compound	symmetry	system	theory	result	experiment
B6N5Sb	Pmm2, No. 25	-	DFT (r2SCAN)	density 4.614 g/cm³; mean distance to the nearest neighbour 1.670 Å; lattice constant a 2.634 Å; lattice constant b 9.263 Å; lattice constant c 3.785 Å; mean distance from the Sb site to its 4 nearest neighbours 2.306 Å	-
WSnS2Te2	P-6m2, No. 187	-	r2SCAN+rVV10	density 7.172 g/cm³; mean distance to the nearest neighbour 2.670 Å; lattice constant a 3.562 Å; lattice constant c 13.10 Å; mean distance from the Sn site to its 6 nearest neighbours 2.611 Å	-
CsRbGa2S4	C2	-	DFT (r2SCAN)	density 3.322 g/cm³; mean distance to the nearest neighbour 2.618 Å; lattice constant a 7.474 Å; lattice constant b 12.01 Å; lattice constant c 5.902 Å; β of the conventional cell 113.5 °	-
TiMg	P4/nmm	-	DFT (r2SCAN)	density 3.079 g/cm³; mean distance to the nearest neighbour 2.847 Å; lattice constant a 2.882 Å; lattice constant c 9.369 Å; mean distance from the Mg site to its 12 nearest neighbours 3.105 Å	-
half-Heusler PtTiGe	-	-3% (110) biaxial strain	DFT (r2SCAN)	density 10.31 g/cm³; mean distance to the nearest neighbour 2.520 Å; shortest distance from Ge to its first shell of neighbours 2.522 Å; longest distance from Ge to its first shell of neighbours 2.573 Å; strain normal to the (110) plane 2.546 %	-
BeZnS2	Pmn21	-	DFT (r2SCAN)	density 3.412 g/cm³; mean distance to the nearest neighbour 2.155 Å; lattice constant a 3.614 Å; lattice constant b 7.278 Å; lattice constant c 5.125 Å; mean distance from S to its 4 nearest neighbours 2.225 Å	-
Fe3Mn5N2	I4/mmm, No. 139	-	DFT (r2SCAN)	density 6.578 g/cm³; mean distance to the nearest neighbour 2.110 Å; lattice constant a 5.524 Å; lattice constant c 7.780 Å; mean distance from Mn to its 2 nearest neighbours 1.951 Å; mean distance from Fe to its 2 nearest neighbours 2.486 Å	-
SrWO4	Cmc21	-	DFT (PBEsol)	density 6.955 g/cm³; mean distance to the nearest neighbour 1.965 Å; lattice constant a 3.868 Å; lattice constant b 14.55 Å; lattice constant c 5.694 Å; shortest distance from W to another atom 1.791 Å	SrWO4 (scheelite, I41/a): density = 6.35 g/cm³ (calculated from X-ray cell)